Compound; Symmetry; System; Theory; Shortest Ta–N bond length, q = +1 [angstrom]; Magnitude of the Ta displacement from its lattice site for defect charge +1 [angstrom]; Shortest Ta–N bond length, q = 0 [angstrom]; Magnitude of the Ta displacement from its lattice site for defect charge 0 [angstrom]; Shortest Ta–N bond length, q = -1 [angstrom]; Magnitude of the Ta displacement from its lattice site for defect charge -1 [angstrom]
orthorhombic Si2CN4; Aea2; Ta at the Si position; DFT (r2SCAN); 1.91; 0.15; 1.98; 0.27; 1.82; 0.28